crystal; case; functional; remark; reaction energy (from the separated reactants to the separated products) [eV]
amorphous Si3N4 with 4.3 NH2 and 4.3 NH per nm²; "reaction [C5H7O2]* + Ru(PhEt)(Et-chd) → [C5H7O2]Ru(PhEt)* + Et-chd (Ru(PhEt)(Et-chd) = (1-ethyl-1,4-cyclohexadiene)(ethylbenzene)ruthenium) at a full inhibitor layer of acetylacetone (enol) (bound by Hacac + NH2* → C5H7O2* + NH3; 3.4 per nm²), less one molecule per cell,, 1.16 nm² cell"; HSE06-D3(BJ)//r²SCAN+rVV10; "not checked against measurements; its edge-sharing tetrahedra may be unusually reactive; one patch of a glass that a learned potential made; the slab has a lower form"; 2.29